Within DFT (PBE), tetragonal GeCSi6 (space group P-42m) (remark: doubtful: it includes the strain energy of another functional's geometry) is found to have an energy relative to the composition-weighted average of GeSi3 and CSi3 in their P-4m2 forms of 61.03 meV/atom.